| Formula | System | Theory | Remark | Activation energy relative to the separately adsorbed reactants [eV] |
|---|---|---|---|---|
| surface reaction CHCHCHCH(CH)O(ads) + O(ads) → CHCHCHCH(C)O(ads) + OH(ads) on Mo(111) | - | optB88-vdW//rev-vdW-DF2 | the same calculation in rev-vdW-DF2 missed its lab check | 1.05 |
| reaction of adsorbed Al(CH3)2 with adsorbed RhF6 to form adsorbed Al(CH3)2F and RhF5 on Rh(111) | - | r2SCAN+rVV10//rev-vdW-DF2 | the same calculation in rev-vdW-DF2 missed its lab check; the energy of spin polarization is rev-vdW-DF2's; the saddle is only one stage's, and another may be higher; a lower minimum lies just before the saddle; DFT didn't follow the whole path; the slab's lower magnetic state isn't used; the top lies below the separated reactants or products | -0.28 |
| surface reaction CH3CCH2(ads) + O(ads) → CH3CCH(ads) + OH(ads) on W(110) | - | rev-vdW-DF2 | this method missed its lab check; a lower path, on which other bonds change too, may exist | 1.32 |
| reaction Ru(hfac)2(CO)2* + H* → Ru(hfac)(CO)2* + Hhfac* on Ru(0001) | Hhfac: hexafluoroacetylacetone (enol), hfac: hexafluoroacetylacetonate | r2SCAN+rVV10//rev-vdW-DF2 | the same calculation in rev-vdW-DF2 missed its lab check; only an estimate, as no saddle converged | 2.10 |